{"compound": "amorphous SiO2 with 4.1 OH per nm²", "system": "reaction PhSH → SPh* + H* (by S-H scission, opening one of the surface's Si-O bonds; PhSH = benzenethiol), 1.45 nm² cell, gas at 10 Pa", "method": "transition-state theory on optB88-vdW//r2SCAN+rVV10", "remark": "r2SCAN+rVV10 missed its lab check on sticking probabilities; one patch of a glass that a learned potential made; the product can fall back, so it assumes a further step that takes 1 s; the slab has a lower form; with estimated vibrations", "log10 of the net rate per site in s⁻¹ at 150 °C, ignoring competing reactions": -16.5, "log10 of the net rate per site in s⁻¹ at 250 °C, ignoring competing reactions": -16.2, "log10 of the net rate per site in s⁻¹ at 350 °C, ignoring competing reactions": -16.0, "log10 of the net rate per site in s⁻¹ at 450 °C, ignoring competing reactions": -15.9}
{"compound": "amorphous Si₃N₄ surface with 4.3 NH₂ nm⁻² and 4.3 NH nm⁻²", "system": "reaction N-H* + HfCp(NMe2)3 → N-Hf(C5H5)(NMe2)2* + HNMe2 (HfCp(NMe2)3 = (cyclopentadienyl)tris(dimethylamido)hafnium) at a full inhibitor layer of CF3COOH (bound by CF3COOH + NH2* → C2O2F3* + NH3; 3.4 per nm²), less one molecule per cell,, 1.16 nm² supercell, gas pressure 10 Pa", "method": "transition-state theory on optB88-vdW//r2SCAN+rVV10", "remark": "not checked against measurements; an unconfirmed saddle; its edge-sharing tetrahedra may be unusually reactive; one patch of a glass that a learned potential made; the slab has a lower form; with estimated vibrations", "log10 of the net rate per site in s⁻¹ at 150 °C, ignoring competing reactions": -11.0, "log10 of the net rate per site in s⁻¹ at 250 °C, ignoring competing reactions": -10.1, "log10 of the net rate per site in s⁻¹ at 350 °C, ignoring competing reactions": -9.5}